Computed values

| Compound | Case | Theory | Remark | Result |
|---|---|---|---|---|
| C interstitial near the 4H-SiC(112̄0)/nitrided SiO₂ interface | depth 0.9 Å in amorphous SiO₂ measured from interface 2, 1 N bonds in the +2 charge state, 1 H + 1 O + 2 Si bonds in the -2 charge state | HSE | one site in one model; the defect moves or rebonds away from this site; this method missed its lab check; includes rebonding | vertical charge transition level (charge 0 to -1) above the valence-band maximum of 4H-SiC 3.58 eV; ionic relaxation energy in charge state -1 after a vertical transition from charge state 0 0.66 eV; vertical charge transition level (charge -1 to 0) above the valence-band maximum of 4H-SiC 1.54 eV; ionic relaxation energy in charge state 0 after a vertical transition from charge state -1 1.38 eV; ΔQ (0/-1) 18.7 amu^½ Å |
| amorphous In-Ga oxide (In:Ga = 2:1) | O atom (bonded to 3 In and 1 Ga at 2.03 to 2.65 Å), defect-free, quenched sample 3 | LAK on r2SCAN geometries | such values missed their lab check; a learned potential made the glass | oxygen-17 quadrupolar coupling C_Q 3.90 MHz |
| aluminum nitride | scandium atom occupying an aluminum lattice site paired with a silicon atom occupying an aluminum lattice site, charge 0, spin 1/2, about C1 symmetry, nucleus: Al with 4 N at 1.87 to 1.94 Å, 2.97 Å from the atom with the most spin | HSE | the isotropic part lacks core polarization | isotropic component of the aluminum-27 hyperfine interaction 0.25 MHz; ²⁷Al anisotropic hyperfine constant b (A∥ = a + 2b) 6.54 MHz |
| amorphous Ga-Zn oxide (Ga:Zn = 5:1) | Ga atom (bonded to 4 O; 2.39 Å from the defect) at interstitial H (charge -1; as a hydroxyl; nearest metals Ga at 2.4 Å, Zn at 2.5 Å, Zn at 2.5 Å, Ga at 2.6 Å and Ga at 2.7 Å) | r²SCAN | such values missed their lab check; a learned potential made the glass; metals trap two of the electrons; includes a lasting rearrangement of the glass | ⁷¹Ga quadrupole coupling constant (C_Q) 13.0 MHz; ηQ 0.74 |
| Ru(Me-amd)2(CO)2 adsorbed on Ru(10-15) precovered with 17.7 Si per nm² | 1.69 nm² cell, Me-amd: N,N'-dimethylacetamidinate | rev-vdW-DF2 | the layer is metastable | C–O bond distance in the adsorbate 1.16 Å |
| α-cristobalite SiO2(101) with 4.9 single silanols per nm² | reaction O-As(NMe2)2* + H2O → O-As(NMe2)(OH)* + HNMe2 (co-reactant's ligand exchange; following O-H* + As(NMe2)3 → O-As(NMe2)2* + HNMe2; the grafted As is bonded to one O of the surface), 1.63 nm² cell | r2SCAN+rVV10 | charges from the smooth valence density | atoms-in-molecules (Bader) charge on the reacting arsenic in the activated complex 1.60 e; atoms-in-molecules (Bader) charge on the reacting nitrogen in the activated complex -1.20 e |
| Ge(100)-(2×1) with H-Ge-Ge-H surface dimers | reaction Ge-H* + BCl3 → Ge-Cl* + BHCl2 (ligand's swap with surface hydrogen), periodic surface cell, 1.28 nm² | HSE06-D3(BJ)//r2SCAN+rVV10 | not checked against measurements | energy barrier measured from the adsorbed state 0.44 eV; transition-state energy relative to the separated reactants 0.01 eV; ΔE‡_rev (adsorbed products) 0.52 eV; overall reaction barrier, maximum energy rise from any state to a subsequent state, including product desorption 0.44 eV |
| baddeleyite (zirconium dioxide) | iridium atom occupying a zirconium lattice site, net magnetization 0 μB (q = -1), 1 μB (q = -2) | HISS | a lower electronic state was found; one charge is never the lowest (negative U); the carrier changes its orbital on the way; one vibration describes it poorly; the host also self-traps holes; from an extrapolated curve; such barriers missed their lab check, and real ones can be far lower | ΔEb for hole capture, q = -2 (classical, from potential energy curves along the configuration coordinate) 2.41 eV; activation barrier for capture of a hole at charge -2, Marcus model 0.68 eV |